Crystal; System; Method; Remark; Interatomic distance from Be averaged over its first nearest neighbors (1NN) [Å]; Be offset from the regular lattice position [Å]; Mean bond distance between the atom to be replaced and its first neighbours in the perfect host crystal [Å]
SiGe (F-43m) with Be on 6.25% of the Si sites (1.5×10²¹ cm⁻³); ordered alloy, periodic array of neutral dopants, at the undoped r2SCAN lattice, site symmetry -43m; r²SCAN; not checked against measurements; 2.270; 0.00; 2.402